DFT results

r²SCAN predicts that the (20-21) surface of wurtzite InN in P63mc has a surface energy of 1.76 J/m2. r²SCAN gives a (112̄8)-oriented surface of YZnGe in P6₃/mmc a surface energy of 1.30 J/m2. r2SCAN+rVV10 gives a (101̄1)-oriented surface of Hg₂Sn in P3̄m1 (remark: perhaps lowered by a distortion) a surface energy of 0.40 J/m2. r2SCAN+rVV10 gives a (101̄)-oriented surface of (C₂H₆)(CH₄)(HCl)₂(PBrF₂) in P1̄ (remark: perhaps lowered by a distortion) a surface energy of 0.07 J/m2. r²SCAN predicts that a (111)-oriented surface of ReCuAl₂ in P4/mmm has a surface energy of 1.70 J/m2. r²SCAN predicts that a (100)-oriented surface of CdAsP in I2₁2₁2₁ has a surface energy of 0.60 J/m2. r2SCAN+rVV10 gives a (010)-oriented surface of AlGe₈Sb in Pmn2₁ a surface energy of 0.78 J/m2. r2SCAN+rVV10 predicts that a (110)-oriented surface of CdSb₂ in Pna2₁ has a surface energy of 0.43 J/m2. r²SCAN predicts that a (112̄3)-oriented surface of YCu₃S₃ in R3̄ has a surface energy of 0.44 J/m2. PBEsol gives the (110) surface of YPd3O4 in Pm-3n a surface energy of 1.18 J/m2. r²SCAN gives a (101)-oriented surface of Tl₂GaGe₂Si₂BO₁₂ in I4₁ (remark: may be polar) a surface energy of 1.02 J/m2. r²SCAN gives a (110)-oriented surface of K₃InP₂ in Ibam a surface energy of 0.35 J/m2.